According to RPBE, diffusion of the pair of substitutional Si and a vacancy on Ta sites along the (10-13) twin boundary in WC-type TaN (remark: not checked against measurements; not relaxed in its magnetic state) has a segregation energy from the same defect in bulk TaN (negative if bound) of -2.99 eV.